DFT results

When the (010) face of CaZnAs (calcium zinc arsenide) in C2/m, monoclinic (10.5 Å film) is calculated with r2SCAN+rVV10, the E_surf is 0.84 J/m^2.
When ordered CaGa1.5Al0.5 (010) in Cm, monoclinic (6.7 Å film) is calculated with OFR2 (remark: doubtful: it includes the strain energy of another functional's geometry), the E_surf is 0.97 J/m^2.